transition state of the gas-phase reaction CoCp2 + Si(OH)3(Si(OH)3) → Co(Si(OH)3)Cp + Si(OH)3(cyclo[CHCHCHCHCH]), quartet path; second reactant: a molecular model of an oxygen vacancy, which is an Si-Si bond; surface modeled: silica; ωB97X-D3(BJ) (remark: another of the model's groups binds in the highest saddle, which may lie too low); Co···C separation in the bond undergoing cleavage 2.24 angstrom; breaking-bond Co-C MBO 0.99; breaking-bond distance r(Si–Si) 2.92 angstrom; Mayer bond order of the breaking Si-Si bond 0.30; length of the forming Co–Si bond 2.43 angstrom; Co–Si Mayer bond order (forming bond) 0.68
gaseous Co(CO)(NO)(thf)⁺, doublet, cation of: carbonyl(nitrosyl)(tetrahydrofuran)cobalt; ωB97X-D3(BJ); center–ligand internuclear distance R(Co–C) 1.947 angstrom; R_Co–N 1.797 angstrom; center–ligand internuclear distance R(Co–O) 1.948 angstrom; ∠C–Co–N 103 deg; ∠C–Co–O 133 deg; ∠N–Co–O 124 deg